{"formula": "Hf2RhTi", "sg": "P4/mmm, #123", "xc": "r2SCAN", "absolute value of the nuclear quadrupole coupling constant of titanium [MHz]": 20.4, "highest Ti NQR frequency [MHz]": 4.37, "Rh-site Vzz [×10²¹ V/m²]": 9.33, "EFG asymmetry parameter η at the Rh site": 0.00}
{"formula": "TmMnGe", "sg": "Pnma", "xc": "r2SCAN", "absolute value of the nuclear quadrupole coupling constant of germanium [MHz]": 23.8, "highest Ge NQR frequency [MHz]": 3.95}
{"formula": "C11H11NO5Zn", "sg": "P-1, #2", "xc": "r2SCAN+rVV10", "absolute value of the nuclear quadrupole coupling constant of zinc [MHz]": 16.8, "highest Zn NQR frequency [MHz]": 5.01}
{"formula": "BaPd4BiAs2", "sg": "P4/mmm", "xc": "r2SCAN", "absolute value of the nuclear quadrupole coupling constant of bismuth [MHz]": 84.0, "highest Bi NQR frequency [MHz]": 14.0, "As-site Vzz [×10²¹ V/m²]": -2.85, "EFG asymmetry parameter η at the As site": 0.00, "absolute value of the nuclear quadrupole coupling constant of arsenic [MHz]": 21.4, "highest As NQR frequency [MHz]": 10.7}
{"formula": "KLiMoO4·H2O", "sg": "Pbca", "xc": "r2SCAN", "absolute value of the nuclear quadrupole coupling constant of lithium [MHz]": 0.050, "highest Li NQR frequency [MHz]": 0.026, "Mo-site Vzz [×10²¹ V/m²]": -1.78, "EFG asymmetry parameter η at the Mo site": 0.87, "absolute value of the nuclear quadrupole coupling constant of molybdenum [MHz]": 0.949, "highest Mo NQR frequency [MHz]": 0.256}
{"formula": "CuHfPd14", "sg": "P4/mmm, #123", "xc": "r2SCAN", "absolute value of the nuclear quadrupole coupling constant of copper [MHz]": 4.41, "highest Cu NQR frequency [MHz]": 2.21}
{"formula": "AuCuGaMg3Y3", "sg": "P-6, #174", "xc": "r2SCAN", "absolute value of the nuclear quadrupole coupling constant of gallium [MHz]": 10.5, "highest Ga NQR frequency [MHz]": 5.25}
{"formula": "La2MgZn", "sg": "P4/mmm", "xc": "r2SCAN", "absolute value of the nuclear quadrupole coupling constant of magnesium [MHz]": 1.10, "highest Mg NQR frequency [MHz]": 0.330, "Zn-site Vzz [×10²¹ V/m²]": -0.39, "EFG asymmetry parameter η at the Zn site": 0.00, "absolute value of the nuclear quadrupole coupling constant of zinc [MHz]": 1.16, "highest Zn NQR frequency [MHz]": 0.347}
{"formula": "BiNaO8SeW", "sg": "I-4, #82", "xc": "r2SCAN", "absolute value of the nuclear quadrupole coupling constant of bismuth [MHz]": 146, "highest Bi NQR frequency [MHz]": 24.3, "W-site Vzz [×10²¹ V/m²]": 11.2, "EFG asymmetry parameter η at the W site": 0.00, "Se-site Vzz [×10²¹ V/m²]": 2.21, "EFG asymmetry parameter η at the Se site": 0.00}
{"formula": "Sr2NiCuN", "sg": "P4/mmm", "xc": "r2SCAN", "absolute value of the nuclear quadrupole coupling constant of nickel [MHz]": 8.92, "highest Ni NQR frequency [MHz]": 4.46, "Cu-site Vzz [×10²¹ V/m²]": -1.70, "EFG asymmetry parameter η at the Cu site": 0.00, "absolute value of the nuclear quadrupole coupling constant of copper [MHz]": 9.02, "highest Cu NQR frequency [MHz]": 4.51}
{"formula": "Al2Cs2H6O7", "sg": "Aea2, #41", "xc": "r2SCAN", "absolute value of the nuclear quadrupole coupling constant of aluminum [MHz]": 4.33, "highest Al NQR frequency [MHz]": 1.26}
{"formula": "As3La8NTe4", "sg": "R-3m, #166", "xc": "r2SCAN+rVV10", "absolute value of the nuclear quadrupole coupling constant of nitrogen [MHz]": 0.099, "highest N NQR frequency [MHz]": 0.074}
{"formula": "BaCuMg", "sg": "I4/mmm, #139", "xc": "r2SCAN", "absolute value of the nuclear quadrupole coupling constant of magnesium [MHz]": 5.52, "highest Mg NQR frequency [MHz]": 1.60, "Cu-site Vzz [×10²¹ V/m²]": -0.21, "EFG asymmetry parameter η at the Cu site": 0.00, "absolute value of the nuclear quadrupole coupling constant of copper [MHz]": 1.13, "highest Cu NQR frequency [MHz]": 0.565}
{"formula": "Na2InAlF6", "sg": "R3", "xc": "r2SCAN", "absolute value of the nuclear quadrupole coupling constant of aluminum [MHz]": 0.877, "highest Al NQR frequency [MHz]": 0.263}
{"formula": "GeHfSe6", "sg": "C2/m, #12", "xc": "r2SCAN+rVV10", "absolute value of the nuclear quadrupole coupling constant of germanium [MHz]": 64.3, "highest Ge NQR frequency [MHz]": 10.7}
{"formula": "Ba2I8PuRb", "sg": "P2/m, #10", "xc": "r2SCAN+U", "absolute value of the nuclear quadrupole coupling constant of barium [MHz]": 17.3, "highest Ba NQR frequency [MHz]": 9.78}